Compound; System; Functional; Remark; Atomic s spin population ρs in the PAW sphere [electrons]; p-projected spin density integrated over the atomic PAW sphere [electrons]; d-orbital spin population in the atom's PAW sphere [electrons]
amorphous mixed oxide of indium, gallium and zinc in the atomic proportions 4:1:1; "In atom (neighbours O at 2.04, 2.05, 2.05 and 2.09 Å; nearest metal Zn at 3.24 Å; 4.51 Å from the defect) at an O vacancy (charge +1; the missing O was bonded to 1 In, 1 Ga and 2 Zn; nearest metals Ga at 1.7 Å, Zn at 2.3 Å, In at 2.4 Å, Zn at 2.5 Å and Zn at 3.3 Å)"; HSE06 on r²SCAN geometries; "a learned potential made the glass; it may ionize in a larger cell; this form is never the stable one in HSE06"; 0.002; 0.001; 0.000